First-principles data

DFT (LDA) predicts that a (11-20) slab of NbAlN2 (R-3m, #166) (4.3 Å thick) has a work function of 4.19 eV.
DFT-PBE predicts that a (10-10) slab of Al2In (P-3m1, #164) (10.6 Å thick) has a work function of 4.05 eV.
DFT-PBEsol predicts that a (010) slab of α-gallium (15.3 Å thick) has a work function of 4.64 eV. When Ga (Cmce) is measured, the work function is 4.11 eV (photoelectric threshold).
RPBE gives a (001) slab of MnLaSi2 (Cmcm, #63) (8.1 Å thick) a work function of 3.17 eV.